{"formula": "amorphous In-Ga-Zn-O (In:Ga:Zn = 2:1:2)", "case": "O atom (bonded to 1 In and 2 Ga; 3.85 Å from the defect) at interstitial H (charge +1; as a hydroxyl; nearest metals Zn at 2.4 Å, In at 2.7 Å, In at 2.7 Å, In at 2.8 Å and Zn at 2.9 Å)", "xc": "LAK on r2SCAN geometries", "remark": "such values missed their lab check; a learned potential made the glass; the sign means little, as η is near 1", "quadrupole coupling C_Q of ¹⁷O [MHz]": -3.98}
{"formula": "amorphous In-Ga-Zn oxide (In:Ga:Zn = 10:1:1)", "case": "O atom (bonded to 3 In and 1 Ga; 3.15 Å from the defect) at interstitial H (charge -1; as a hydroxyl; nearest metals In at 2.6 Å, In at 2.6 Å, In at 2.8 Å, In at 2.9 Å and Zn at 2.9 Å)", "xc": "HSE06 on r2SCAN geometries", "remark": "such values missed their lab check; a learned potential made the glass; metals trap two of the electrons, and in HSE06 such forms are almost never as stable as charge +1; includes a lasting rearrangement of the glass", "quadrupole coupling C_Q of ¹⁷O [MHz]": -3.21}